Calculated properties

When LiGa(NH$_2$)$_4$ (space group #4) is calculated with r2SCAN+rVV10, the B/G ratio is 2.06, the longitudinal wave speed c$_L$ is 3.67 km s⁻¹, the transverse speed of sound is 1.99 km s⁻¹, the mean sound velocity v$_m$ is 2.22 km s⁻¹, the Debye temperature is 325 K and the minimum lattice thermal conductivity is 1.0 W/(m K).
We ran r2SCAN on La3MgNi8 (space group R3m) and found that its average interband contribution to Im(ε) in the 800–2500 nm range is 51.
When TiFe$_4$Pd (space group #216) is calculated with r2SCAN + spin-orbit coupling, the Ti orbital moment for magnetization along the a axis is -0.026 Bohr magnetons, the Fe orbital moment for magnetization along the a axis is 0.042 Bohr magnetons and the Pd orbital moment for magnetization along the a axis is 0.050 Bohr magnetons.
We ran r2SCAN+U on KHg2UCl6 (space group Fm-3m) and found that its μ$_{0M}$ is 0.032 T.